At the RPBE//rev-vdW-DF2 level, the reaction CO* → C* + O* on Ni-terminated δ-Ni2Si(100) (axes b < a < c) precovered with 5.7 CO per nm² (periodic surface cell of 1.05 square nanometres) (remark: not checked against measurements) shows a reaction energy (each species adsorbed separately) of 1.89 eV.
At the LAK on r²SCAN geometries level, an O atom (bonded to 1 In, 1 Ga and 1 Zn; 3.78 Å from the defect) at an O vacancy holding two H (charge 0; as two H on metals; the missing O was bonded to 2 In and 2 Ga; nearest metals Ga at 2.2 Å, In at 2.3 Å, In at 2.4 Å, Ga at 2.5 Å and In at 3.4 Å) in amorphous oxide with a metal composition of In:Ga:Zn = 2:3:1 (remark: such values missed their lab check; a learned potential made the glass) shows a quadrupole coupling C_Q of ¹⁷O of 4.86 MHz.